B diffusion along the Σ3 (112)[1-10] symmetric tilt grain boundary in fcc Rh / DFT-PBEsol (remark: the same calculation in r2SCAN missed its lab check) / B interstitial migration barrier along [1-10] 1.18 eV / B interstitial migration barrier along [11-1] 2.89 eV
InF$_{3}$ surface with (01-12) orientation, reaction In* + 3 F* + THF(g) → In vacancy + InF3(THF)(g) at a top In atom (originally bonded to 6 F), 1.17 nm² supercell / r2SCAN+rVV10 (remark: not checked against measurements) / net reaction energy per atom removed 3.67 eV